Computed values

With HSE06, we obtain for Si on Hf's site next to Y on Hf's site in HfSiO4 [I41/amd] (charge -2, spin 1/2, about C1 symmetry, nucleus: Y with 8 O at 2.18 to 2.39 Å, part of the defect, 3.2 Å from the atom with the most spin) (remark: the isotropic part lacks core polarization) a smallest-magnitude principal component of A(⁸⁹Y) of -0.78 MHz, a ⁸⁹Y principal hyperfine coupling constant (intermediate in magnitude) of -0.89 MHz and a ⁸⁹Y HFC principal value (largest in magnitude) of -1.25 MHz.
With HSE06, we obtain for the (Y_Zr + Ta_Hf) complex in HfZrO₄ [Pc, #7] (polar orthorhombic phase, Hf and Zr in alternate (001) planes, charge +1, spin 1/2, about C1 symmetry, nucleus: Y with 8 O at 2.19 to 3.02 Å, part of the defect, 2.38 Å from the atom with the most spin) (remark: a lower, rearranged state exists; the isotropic part lacks core polarization) a smallest-magnitude principal component of A(⁸⁹Y) of 0.34 MHz, a ⁸⁹Y principal hyperfine coupling constant (intermediate in magnitude) of 1.91 MHz and a ⁸⁹Y HFC principal value (largest in magnitude) of 2.02 MHz.
Calculations on the (Y_Al + Y_Al) complex in alpha-Al₂O₃ [R-3c, #167] (charge +1, spin 1/2, about C1 symmetry, nucleus: Y with 9 O at 2.03 to 2.88 Å, part of the defect, 2.51 Å from the atom with the most spin) with HSE06 (remark: the isotropic part lacks core polarization) yield a smallest-magnitude principal component of A(⁸⁹Y) of 5.61 MHz, a ⁸⁹Y principal hyperfine coupling constant (intermediate in magnitude) of 8.30 MHz and a ⁸⁹Y HFC principal value (largest in magnitude) of 8.49 MHz.